Compound  Symmetry  System  Functional  Remark  Result
Cu₂HgSiS₂Se₂  Fmm2, no. 42  silicon-site iron (FeSi), sublattice concentration 1/4  DFT-HSE06  -  calculated widest gap near the Fermi level 0.776 eV; calculated gap between filled and empty levels 0.000 eV; net spin moment of the cell 4 μB; largest spin moment on one atom 3.712 μB
dipotassium ditelluride (KTe)  P6₃/mmc, no. 194  (11-20)-oriented surface, film thickness 5.6 Å  DFT (LDA)  -  ionization energy 3.45 eV
barium zinc oxysulfide (BaZnOS)  P3m1, no. 156  -  OFR2  -  calculated smallest direct gap 2.437 eV
Hf₄ZnN₂  P2₁/m, no. 11  neutral hafnium vacancy defect (VHf) (3-fold site), calculated in a cell of 28 atoms  SCAN+rVV10  -  density of states within about 0.4 eV of the Fermi level 0.387 states/eV per atom
BiSb₂Te₄  R-3m, no. 166  neutral tellurium vacancy defect (VTe) (6-fold site), 28-atom supercell, referenced to the pure elements  vdW-DF2  doubtful: it includes the strain energy of another functional's geometry  formation energy -1.03 eV
SrCa₈Sb₆  R-3, no. 148  neutral antimony vacancy defect (VSb), calculated in a cell of 30 atoms  DFT-PBEsol  doubtful: it relaxed to a cell whose proportions differ from the given one's by over 8%  calculated widest gap near the Fermi level 0.348 eV; calculated gap between filled and empty levels 0.000 eV
Sr₃PtSn₃  P-1, no. 2  strontium-site calcium (CaSr) (15-fold site), sublattice concentration 1/12  DFT-r2SCAN  -  density of states within about 0.4 eV of the Fermi level 0.389 states/eV per atom
TaNbC₂  P31m, no. 157  neutral niobium vacancy defect (VNb) (3-fold site), calculated in a cell of 36 atoms  rMS-RPBEl  -  density of states within about 0.4 eV of the Fermi level 0.370 states/eV per atom